Calculations on the Sc–Y complex (Sc<sub>Hf</sub>–Y<sub>Hf</sub>) in baddeleyite-type HfO<sub>2</sub> (charge -1, spin 1/2, about C1 symmetry, nucleus: Hf with 7 O at 2.02 to 2.21 Å, 2.17 Å from the atom with the most spin) with DD-PBE0 on HSE06 geometries (remark: this charge is never the stable one) yield a local spin population from Voronoi analysis of -0.014 electrons.

Calculations on Be-site P (P<sub>Be</sub>) in wurtzite BeO (P6<sub>3</sub>mc) with HSE06 yield a nearest-neighbour distance d<sub>NN</sub> of P (neighbour: Be), charge -5 of 2.08 angstrom and a Δr(P) from the lattice site, q = -5 of 0.44 angstrom.

Calculations on Pt_3 on clean RuO<sub>2</sub>(110) (lowest form found, unreacted with the surface) with PBEsol (remark: the same calculation in r2SCAN+rVV10 missed its lab check; includes a change of the slab's own moment; the slab's magnetism may be an artefact) yield an adatom detachment energy (one atom, final state an isolated adatom) of 1.36 eV.

With ωB97X-D3(BJ), we obtain for an intermediate minimum on the potential energy surface for the gas-phase oxidative addition Ru(CH<sub>2</sub>CHCH<sub>2</sub>)<sub>2</sub> + N<sub>2</sub>H<sub>4</sub> → Ru(CH<sub>2</sub>CHCH<sub>2</sub>)<sub>2</sub>(NH<sub>2</sub>)<sub>2</sub> (singlet, with both the old and the new bonds) a scissile N–N bond distance of 1.45 angstrom, a Mayer bond order of the N-N bond cleaved in the reaction of 1.01, a Ru–N separation for the bond created by the reaction of 2.19 angstrom and a MBO(Ru–N) for the bond formed during the reaction of 0.25.